{"formula": "orthorhombic Au2GaPb2", "sg": "Cmc2_1", "xc": "HSEsol", "volume [Å³/atom]": 24.8}
{"formula": "triclinic C12H4F4Br2O2", "sg": "P-1", "xc": "optPBE-vdW", "hole mass (harmonic mean over directions) [m_e]": 2.533}
{"formula": "rhombohedral ordered AlTe0.5Se0.25S0.25", "sg": "R3m", "xc": "r2SCAN+rVV10", "volume [Å³/atom]": 27.1}
{"formula": "trigonal Bi4As2Se3", "sg": "P-3m1", "case": "+0.75% uniaxial strain along [1-100]", "xc": "HSE06+D3", "computed band gap [eV]": 0.73}
{"formula": "tetragonal RuRh2Al3", "sg": "P4/mmm", "xc": "HSE06", "density of states within about 0.2 eV of the Fermi level [states/eV per atom]": 0.178}
{"formula": "CrCo2PdN", "sg": "P4/mmm", "xc": "PBEsol+SOC", "density of states within about 0.2 eV of the Fermi level [states/eV per atom]": 1.182, "largest spin moment on one atom [μB]": 2.030, "largest orbital moment on one atom, in size [μB]": 0.024}
{"formula": "Y6CSb2S3", "sg": "C2/m", "xc": "MACE-MPA-0 (machine-learned potential)", "remark": "without LO-TO splitting", "highest zone-center phonon [cm-1]": 448}
{"formula": "Zr2PtPd3Si4", "sg": "P-4m2", "xc": "PBEsol", "elastic constant C33 [GPa]": 232.6, "elastic constant C44 [GPa]": 50.13, "Poisson's ratio (Hill average)": 0.369, "longitudinal speed of sound in a polycrystal [km/s]": 5.319, "transverse speed of sound in a polycrystal [km/s]": 2.426, "elastic Debye temperature [K]": 324.6}
{"formula": "trigonal In3N2Sb", "sg": "P31m", "xc": "r2SCAN", "formation energy [eV/atom]": 0.16}
{"formula": "orthorhombic NbW5Mo6", "sg": "Immm", "xc": "PET-OMat-S (machine-learned potential)", "volume [Å³/atom]": 16.1}
{"formula": "ZrNbNi2Ge2", "sg": "Pmn21", "xc": "SevenNet-0 (machine-learned potential)", "volume [Å³/atom]": 15.2}
{"formula": "trigonal SrRhPdO6", "sg": "P312", "xc": "HSE06", "remark": "doubtful: it includes the strain energy of another functional's geometry", "formation energy [eV/atom]": -0.96}
{"formula": "Nb4Ni3", "sg": "P6/mmm", "xc": "PBEsol", "lowest optical phonon at the zone centre (negative if imaginary) [cm⁻¹]": 118.2}
{"formula": "orthorhombic Mn2PtPdNi4", "sg": "Pmm2", "xc": "rMS-RPBEl", "remark": "doubtful: it includes the strain energy of another functional's geometry", "formation energy [eV/atom]": -0.26}
{"formula": "cubic potassium cadmium trifluoride", "sg": "Pm-3m", "case": "on the lattice of RbCdF3", "xc": "MS-B86bl", "median energy of the optical transitions [eV]": 12.76}
{"formula": "C10CdMn2O10", "sg": "P-1", "xc": "HSE06", "computed smallest direct gap [eV]": 4.118}
{"formula": "tetragonal ordered BeS0.5Se0.5", "sg": "I-42d", "case": "-3% biaxial strain in the (100) plane", "xc": "PBEsol+D3(BJ)", "volume [Å³/atom]": 14.5}
{"formula": "orthorhombic Pd4Ag5", "sg": "Immm", "case": "+1.5% biaxial strain in the (100) plane", "xc": "r2SCAN+D3(BJ)-ATM", "computed band gap [eV]": 0.00}
{"formula": "monoclinic Cd5HgS3TeSe2", "sg": "Cm", "case": "-2.4% biaxial strain in the (001) plane, other dimensions held", "xc": "GW (G0W0@r2SCAN)", "computed band gap [eV]": 1.18}
{"formula": "tetragonal germanium(IV) oxide", "sg": "I4_1/amd", "xc": "r2SCAN+rVV10", "remark": "doubtful: it includes the strain energy of another functional's geometry", "formation energy [eV/atom]": -1.83, "experimental value": "GeO2 (phase not stated): formation enthalpy -580 kJ/mol (298 K)"}
{"formula": "tetragonal V7Ru", "sg": "I4/mmm", "xc": "LDA", "density of states within about 0.2 eV of the Fermi level [states/eV per atom]": 1.099}
{"formula": "rhombohedral AgLuTe2", "sg": "R-3m", "xc": "vdW-DF-cx", "hole mass (harmonic mean over directions) [m_e]": 0.220}
{"formula": "tetragonal La2Au4AgSn3", "sg": "P-4m2", "xc": "HSE06", "density of states within about 0.2 eV of the Fermi level [states/eV per atom]": 0.409}
{"formula": "BaAg2SiSe4", "sg": "I-42m", "xc": "LDA", "remark": "doubtful: the gap is so narrow that the bands may be crossed or inverted", "computed smallest direct gap [eV]": 1.081}
{"formula": "orthorhombic Cu2HgSnTe4", "sg": "Fmm2", "xc": "PBEsol", "volume [Å³/atom]": 29.6}
{"formula": "tetragonal ordered Mg0.5Cd0.5Pd2Ga", "sg": "P4/mmm", "xc": "LDA", "remark": "doubtful: it includes the strain energy of another functional's geometry", "formation energy [eV/atom]": -0.60}
{"formula": "Nb3Si2", "sg": "P4/mbm", "case": "+1.6% biaxial strain in the (100) plane", "xc": "PBEsol", "density of states within about 0.2 eV of the Fermi level [states/eV per atom]": 0.685, "energy relative to the unstrained cell [meV/atom]": 8.259, "mean in-plane stress, positive in tension [GPa]": 5.669}
{"formula": "Pd8CoCuIn6", "sg": "I4/mmm", "xc": "r2SCAN", "density of states within about 0.4 eV of the Fermi level [states/eV per atom]": 0.381, "spin polarisation near the Fermi level [%]": -13.69, "largest spin moment on one atom [μB]": 2.158}
{"formula": "orthorhombic PbWO3", "sg": "Cmmm", "xc": "SevenNet-0 (machine-learned potential)", "volume [Å³/atom]": 14.1}
{"formula": "Sr4Ga6O12S", "sg": "I-43m", "case": "+2.25% biaxial strain in the (001) plane", "xc": "r2SCAN", "volume [Å³/atom]": 18.9}
{"formula": "monoclinic ZrPt2Se6", "sg": "C2/m", "case": "-1.2% biaxial strain in the (001) plane", "xc": "TM", "hole mass (harmonic mean over directions) [m_e]": 0.522}
{"formula": "tetragonal FeTi2Si2", "sg": "P4/mbm", "xc": "PBEsol", "formation energy [eV/atom]": -0.76}